Task: estimate the HSE06 result for NbAuAl2 (P4/mmm).
Answer: K0 148 GPa

Task: estimate the PBEsol result for monoclinic B2 Mg1 S3 Se1 (No. 8).
Answer: K0 39 GPa

Task: estimate the PET-OMat-S (machine-learned potential) result for tetragonal Al4 Cu1 Ir5 (No. 123).
Answer: K0 223 GPa

Task: estimate the Stillinger-Weber (force field) result for rhombohedral Hg4 Se2 Te5 Zn3 (No. 160).
Answer: K0 49 GPa